DFT results

WMo$_{3}$Te$_{8}$ (Imm2), at 6 GPa / HSEsol / calculated smallest valence-to-conduction band gap at the same k-point 1.267 eV
HfPtSe$_{4}$ (P2/m), -1.5% biaxial strain in the (100) plane / rev-vdW-DF2 (remark: doubtful: the gap is so narrow that the bands may be crossed or inverted) / calculated smallest valence-to-conduction band gap at the same k-point 0.619 eV
10H-ZnS (P63mc), started as P63mc / HSE06@PBE / calculated smallest valence-to-conduction band gap at the same k-point 3.336 eV [expt.: ZnS (zincblende, F-43m): band gap 3.68 eV (300 K)]
Ti$_{2}$CO$_{6}$ (C222) / GLLB-SC / calculated smallest valence-to-conduction band gap at the same k-point 5.296 eV